Simulation summary

With DFT-r2SCAN, we obtain for an O atom (of a hydroxyl; neighbours Ga at 1.86 Å (which has 5 O), Zn at 1.94 Å (4 O); H at 0.983 Å; 0.98 Å from the defect) at interstitial H (charge -1; as a hydroxyl; nearest metals Zn at 2.4 Å, Ga at 2.5 Å, Ga at 2.6 Å, Zn at 2.7 Å and Ga at 3.0 Å) in amorphous gallium-zinc oxide (1:1 Ga:Zn) (remark: such values missed their lab check; a learned potential made the glass; metals trap two of the electrons; includes a lasting rearrangement of the glass; the sign means little, as η is near 1) a NQCC C_Q for ¹⁷O of 5.80 MHz and an asymmetry ηQ of the quadrupole coupling tensor of 0.87.
With r2SCAN+rVV10, we obtain for the ligand transfer F* + SnCl4 → Cl* + SnFCl3, which hands Cl to a top Sc atom (originally bonded to 5 F) on ScF3(100) at its fivefold site (1.62 nm² surface cell) a new Cl–Sc bond length in the product of 2.66 Å.